Calculated properties

Cu8LiZn5 (space group C2/m) by HSE06 hybrid DFT (remark: doubtful: it includes the strain energy of another functional's geometry) -> energy of mixing from Cu4Zn3 and Cu4Li3 in the Immm structure -18.88 meV/atom